## Pd4Te (space group No. 43)
vdW-DF-cx results
D(E) averaged from about 0.2 eV below to about 0.2 eV above E_F: 0.663 states/eV per atom

## FeB-type zirconium monogermanide (110) surface, 6.8 Å film
BEEF-vdW results
remark: doubtful: it includes the strain energy of another functional's geometry
E_surf: 1.49 J/m^2

## WMo3Se2Te6 (space group Cm), neutral Se vacancy (site 1 of 2), 24-atom cell
optB88-vdW results
calculated ε(lowest unoccupied) − ε(highest occupied): 0.000 eV

## Sc3Te2S2 (space group No. 2), point defect P(S), 1 in 10
GGA-PBEsol results
D(E) averaged from about 0.4 eV below to about 0.4 eV above E_F: 0.287 states/eV per atom